Q: What does r²SCAN give for orthorhombic In$_2$GaBP$_4$ (Pmm2, no. 25)?
A: The volume per atom is 20.4 Å³/atom.

Q: What does PBEsol give for CaMgS2O8 (P-3m1)?
A: The volume per atom is 12.3 Å³/atom.